formula; space group; case; method; remark; result
Sc₂Se₃ (scandium sesquiselenide); C2/c; -; r²SCAN; -; "mean on site force constant (Sc) 112 N/m; mean on site force constant (Se) 104 N/m"
CaC4O4; I41/amd; electrons; r2SCAN + spin-orbit coupling; -; "Seebeck coefficient at 900 K (doping 1e+18 per cm³) -799 μV/K; Seebeck coefficient at 900 K (doping 1e+19 per cm³) -600 μV/K; Seebeck coefficient at 900 K (doping 1e+20 per cm³) -402 μV/K; Seebeck coefficient at 900 K (doping 1e+21 per cm³) -206 μV/K"
Ca₂Sb₂O₇ (calcium pyroantimonate); Fd3̄m; hole transport; HSE06 + spin-orbit coupling; -; "Seebeck coefficient at 300 K (doping 1e+18 per cm³) 741 μV/K; Seebeck coefficient at 300 K (doping 1e+19 per cm³) 543 μV/K; Seebeck coefficient at 300 K (doping 1e+20 per cm³) 347 μV/K; Seebeck coefficient at 300 K (doping 1e+21 per cm³) 166 μV/K"
SrCrF₅; C2/c; -; r2SCAN+U; -; "mean on site force constant (Sr) 139 N/m; mean on site force constant (Cr) 449 N/m; mean on site force constant (F) 123 N/m"
K2NiF4-type Ba₂ZrO₄; -; 300 K; r²SCAN; -; "cubic forces at classical thermal displacements percent of harmonic 16; four phonon percent of heat carrying phonons scattering 17; tunnelling percent of conductivity 8"
AlRhF₆; R3̄; -; r²SCAN; -; "highest phonon frequency 733 cm-1; highest longitudinal phonon frequency at gamma 733 cm-1; mean phonon frequency 360 cm-1; Debye temperature of the mean phonon frequency 691 K; widest phonon gap 23 cm-1; zero point energy 67.0 meV/atom"
Sc₂TiVO₆; R3; 600 K; r2SCAN+U; -; "median free path (heat carriers) 23 nm; median speed (heat carriers) 4.3 km/s; median lifetime (heat carriers) 4.7 ps"
La₂O₂(CN₂) (lanthanum oxycyanamide); P6₃/mmc; -; HSE; -; "electronic permittivity 3.75; refractive index 1.94; birefringence 0.287; reflectance below the gap 0.102; electronic polarisability 13.3 Å³ per formula unit"
In₂Cr₃O₈; C2/m; -; r2SCAN+U; -; computed band gap 0.00 eV
defect-spinel aluminium sulphide; -; -; r²SCAN; -; highest polar longitudinal frequency 508 cm-1
SrFe(PO4)F2; P21/c; -; r2SCAN+U; -; "rms displacement at 298 K (Sr, a) 0.120 Å; rms displacement at 298 K (Sr, b) 0.098 Å; rms displacement at 298 K (Sr, c) 0.087 Å; rms displacement at 298 K (Fe, a) 0.073 Å; rms displacement at 298 K (Fe, b) 0.076 Å; rms displacement at 298 K (Fe, c) 0.068 Å"
cotunnite-type calcium difluoride; -; hole transport; r2SCAN + spin-orbit coupling; The holes are so heavy that they may hop rather than move in bands, which the calculation assumes; "Seebeck coefficient at 900 K (doping 1e+18 per cm³) 920 μV/K; Seebeck coefficient at 900 K (doping 1e+19 per cm³) 722 μV/K; Seebeck coefficient at 900 K (doping 1e+20 per cm³) 524 μV/K; Seebeck coefficient at 900 K (doping 1e+21 per cm³) 326 μV/K"